Mg$_{2}$HfO$_{4}$ [P4$_{1}$22, No. 91]
functional: DFT-HSE06
computed least direct gap: 6.52 eV
density: 5.90 g/cm³
energy above competing phases: 37 meV/atom

4H-cadmium bromide
functional: HSE06+D3
computed least direct gap: 4.09 eV
computed band gap with spin-orbit coupling: 3.92 eV
density: 5.38 g/cm³
experiment: CdBr2 (R-3m): band gap = 4.5 eV, density = 5.19 g/cm³ (298 K)